DFT results

Cd2HgSe2Te (Cm), P substituting for Se (site 3 of 4), 1 in 12 by PET-OMat-S (machine-learned potential) → substitutional energy 1.37 eV
ZnP2O4H4 (Pmma), chlorine replacing oxygen (ClO) (2-fold site), 1 in 16 by SevenNet-0+D3(BJ) (machine-learned potential) → substitutional energy 1.78 eV
Ru2TaGe (I4/mmm), (1 0 0) facet, 6.2 Å film by DFT-PBEsol → density of states within about 0.2 eV of the Fermi energy 0.978 states/eV per atom
YZr5Zn6 (Immm), (001) surface, 21.2 Å film by hybrid DFT (HSE06) → electron work function 4.16 eV
SrSi6 (Cmcm) by DFT (LDA) → density of states within about 0.4 eV of the Fermi energy 0.308 states/eV per atom
Ni2Co7 (P-31m), neutral nickel monovacancy (VNi), 27-atom cell by DFT-PBEsol → density of states within about 0.4 eV of the Fermi energy 1.116 states/eV per atom, DOS spin polarization near EF -62.02 %, total magnetic moment per cell 38 μ_B, maximum atom-resolved spin moment 1.811 μ_B
NpAl3 (Pm-3m), Ca substituting for Np, 1 in 8 by DFT-PBEsol (remark: not the ground state) → lattice constant a 4.218 Å, mean distance between the dopant and its 12 nearest neighbours 2.996 Å, change in average atomic volume 0.387 %
Cu2Ir5 (Immm) by r²SCAN+D3(BJ) → density of states within about 0.4 eV of the Fermi energy 0.893 states/eV per atom
Ni6SbTe2 (I4mm), bromine replacing tellurium (BrTe) (8-fold site), 1 in 8 by DFT-PBEsol → substitutional energy 1.28 eV
Fe6SiGe2 (P-62m), (10-10) facet, 11.2 Å film by PBEsol+DMFT → largest long-lived d-shell local moment in the paramagnetic state 2.220 μ_B, instantaneous d-shell moment (maximum over sites) 2.544 μ_B
AlCuSTe (Cc), (0 1 0) facet, 11.9 Å film by N12 → E_vac − E_VBM 4.98 eV
SnGa4Sb2Te (I-42m), selenium replacing tellurium (SeTe), 1 in 4 by hybrid DFT (HSE06) → substitutional energy -0.19 eV
Ga2In3PSb4 (R3m), bismuth replacing antimony (BiSb) (site 2 of 4), 1 in 16 by r²SCAN+SOC (remark: doubtful: it includes the strain energy of another functional's geometry) → substitutional energy 0.44 eV
Ir2LaSrGe4 (Amm2), (0 1 0) facet, 6.6 Å film by DFT (r2SCAN) → ⟨dNN⟩ 2.610 Å, z_max − z_min of the slab's atomic positions 4.828 Å, shortest nearest-neighbor distance 2.412 Å
TlAu3O6 (C2/m) by HSE06+D3 → computed band gap 2.59 eV
Cu13Au2 (P-1), (1 0 0) facet, 10.7 Å film by AM05 → electron work function 4.39 eV
GaNiO3, film, in (001) orientation,, about 9 Å thick ({0001} on the underlying hexagonal axes) by DFT (r2SCAN) → magnetic moment 0.20 μ_B/atom
Pt2Mo (Immm), (1 0 0) facet, 5.5 Å film by hybrid DFT (HSE06) → density of states within about 0.2 eV of the Fermi energy 0.303 states/eV per atom
Ga2CuBa8 (C2/m), (1 1 0) facet, 10.8 Å film by vdW-DF3-opt2 → computed band gap 0.00 eV
ordered Sn0.5Ge0.25Si0.25 (P21/m) by DFT-PBEsol → lowest q = 0 optical phonon frequency ν_opt (minus sign if imaginary) 41.77 cm^-1
A15 PdV3 (Pm-3n) by optB88-vdW → density of states within about 0.4 eV of the Fermi energy 1.385 states/eV per atom
SnGe5Te6 (Pm), neutral germanium monovacancy (VGe) (site 3 of 3), 24-atom cell, from the pure elements by DFT-PBEsol (remark: doubtful) → defect formation energy 0.57 eV
Al2Hg2Au3AgSc8 (Cm) by hybrid DFT (HSE06) → average volume per atom 20.2 Å3/atom
Ti6Pb2O (P-3m1), (10-10) surface, 5.1 Å film by DFT (r2SCAN) → surface energy γ 1.36 J m⁻²
NbZrHf2S8 (P3m1), phosphorus replacing sulfur (PS) (site 1 of 8), 1 in 24 by rVV10 → substitutional energy 2.63 eV
K5HBr4 (I4/mmm), cesium replacing potassium (CsK) (next to 6 Br), 1 in 15 by LAK (remark: doubtful: it includes the strain energy of another functional's geometry) → substitutional energy 0.33 eV
AgPd3Ba2Sb4 (P-4m2), neutral interstitial silver (Ag_i), 30-atom cell by DFT (r2SCAN) → density of states within about 0.4 eV of the Fermi energy 0.399 states/eV per atom
3C-silver, (3 1 1) facet, 12.2 Å film by r²SCAN+SOC → density of states within about 0.2 eV of the Fermi energy 0.256 states/eV per atom
AlAu2Sr2 (Fdd2) by r²SCAN+D4+SOC → density of states within about 0.2 eV of the Fermi energy 0.600 states/eV per atom
Ga3Ru2Mg3 (P-62m) by BLYP → density of states within about 0.4 eV of the Fermi energy 0.475 states/eV per atom
Fe4Nb5Si4 (I4/m), neutral niobium on the iron site (NbFe), 26-atom cell, from the pure elements by SevenNet-0 (machine-learned potential) → defect formation energy 0.84 eV
AuPtCa2 (P21/m), (1 0 0) facet, 10.8 Å film by optB88-vdW → electron work function 2.78 eV